Formula  Case  Theory  Remark  Thermochemical threshold energy at 0 K [eV]
reaction RuF3(NH2)(g) + e⁻ → RuF3(g) + NH2⁺(g) + 2e⁻  -  ωB97M-V//ωB97X-D3(BJ)  not checked against measurements; a ground state's spin is unsure  13.39
gas-phase ion-pair formation e⁻ + Ta(allyl)Cl4 → TaCl4⁻ + allyl⁺ + e⁻  -  r2SCAN-D4//ωB97X-D3(BJ)  not checked against measurements; a ground state's spin is unsure  8.34
process RuH2(CO)(g) + e⁻ → RuH(CO)(g) + H⁺(g) + 2e⁻  -  PBE0-D3(BJ)//ωB97X-D3(BJ)  not checked against measurements  16.42
the gas-phase ion-pair formation e⁻ + ZrCp2 → ZrCp⁺ + Cp⁻ + e⁻  -  B2GP-PLYP-D3(BJ)//ωB97X-D3(BJ)  not checked against measurements  8.59
the gas-phase dissociative electron attachment e⁻ + OsO2F → OsOF + O⁻  -  CCSD(T)//ωB97X-D3(BJ)  not checked against measurements; some of this molecule's thresholds have a large triples correction  4.69
dissociative electron attachment to gas-phase MoSCl yielding MoCl⁻ + S  -  r2SCAN-D4//ωB97X-D3(BJ)  not checked against measurements; a ground state's spin is unsure  3.35
dissociative electron ionisation of an isolated RuOF3 molecule into RuF3⁺, atomic oxygen and 2 outgoing electrons  -  B2GP-PLYP-D3(BJ)//ωB97X-D3(BJ)  not checked against measurements; a ground state's spin is unsure  14.85
the gas-phase dissociative ionization e⁻ + SiH3OO → SiH3O⁺ (rearranged) + O + 2 e⁻  parent molecule: silylperoxyl radical  B2GP-PLYP-D3(BJ)//ωB97X-D3(BJ)  not checked against measurements  8.63
the gas-phase dissociative electron attachment e⁻ + Ir(CO)2(NO) → Ir(CO)2 + NO⁻  -  r2SCAN-D4//ωB97X-D3(BJ)  not checked against measurements  2.30
gas-phase dissociative ionization e⁻ + AlCl3(py) → AlCl3 + pyridine⁺ + 2 e⁻  py: pyridine  B2GP-PLYP-D3(BJ)//ωB97X-D3(BJ)  not checked against measurements  10.93
dissociative electron ionisation of an isolated NCl3 molecule into NCl2⁺, atomic chlorine and 2 outgoing electrons  -  r2SCAN-D4//ωB97X-D3(BJ)  not checked against measurements  11.35
dissociative electron ionisation of an isolated IrCl2(OH) molecule into IrCl(OH)⁺, atomic chlorine and 2 outgoing electrons  -  PBE0-D3(BJ)//ωB97X-D3(BJ)  not checked against measurements; includes a large, rough spin-orbit shift; a ground state's spin is unsure  12.15
Br⁻ + SnO⁺ ion-pair channel of gas-phase SnOBr under electron impact  -  ωB97M-V//ωB97X-D3(BJ)  not checked against measurements  7.60
the gas-phase ion-pair formation e⁻ + TaOCl3 → TaOCl2⁺ + Cl⁻ + e⁻  -  B2GP-PLYP-D3(BJ)//ωB97X-D3(BJ)  not checked against measurements  10.01
gas-phase dissociative electron attachment e⁻ + SiMe2(OSiH3) → SiMe(OSiH3)⁻ + CH3  -  B2GP-PLYP-D3(BJ)//ωB97X-D3(BJ)  not checked against measurements  1.97
gas-phase dissociative electron attachment e⁻ + W(OMe) → W + OCH3⁻  -  r2SCAN-D4//ωB97X-D3(BJ)  not checked against measurements; includes a large, rough spin-orbit shift; a ground state's spin is unsure  2.10
gas-phase dissociative electron attachment e⁻ + InMe(NMe2) → In(NMe2) + CH3⁻  -  PBE0-D3(BJ)//ωB97X-D3(BJ)  not checked against measurements  0.88
electron-impact dissociative attachment of CF3NO gas forming CF3N and O⁻  parent molecule: trifluoronitrosomethane  r2SCAN-D4//ωB97X-D3(BJ)  not checked against measurements  3.36
the gas-phase dissociative ionization e⁻ + PMe2(SMe) → PMe(SMe)⁺ + CH3 + 2 e⁻  -  B2GP-PLYP-D3(BJ)//ωB97X-D3(BJ)  not checked against measurements  9.88
electron-impact dissociative attachment of ZrClBr2 gas forming ZrBr2 and Cl⁻  -  CCSD(T)//ωB97X-D3(BJ)  not checked against measurements  1.73
gas-phase dissociative electron attachment e⁻ + SiCpH → SiH⁻ + Cp  -  B2GP-PLYP-D3(BJ)//ωB97X-D3(BJ)  not checked against measurements  1.99
gas-phase ion-pair formation e⁻ + IrCp(CO)(NCMe) → IrCp(NCMe)⁻ + CO⁺ + e⁻  NCMe: acetonitrile  r2SCAN-D4//ωB97X-D3(BJ)  not checked against measurements  15.74
the gas-phase ion-pair formation e⁻ + MoH(CO)2 → MoH(CO)⁻ + CO⁺ + e⁻  -  CCSD(T)//ωB97X-D3(BJ)  not checked against measurements; some of this molecule's thresholds have a large triples correction; a ground state's spin is unsure  14.63
gas-phase ion-pair formation e⁻ + SiCl3(NEtMe) → SiCl2(NEtMe)⁺ + Cl⁻ + e⁻  -  B2GP-PLYP-D3(BJ)//ωB97X-D3(BJ)  not checked against measurements  7.68